{"compound": "Cs₂CdCl₃I", "space_group": "I4mm, No. 107", "system": "keeping the Cs₂PbCl₃I lattice", "method": "r²SCAN+D3(BJ)", "theoretical VBM–CBM gap [eV]": 3.33}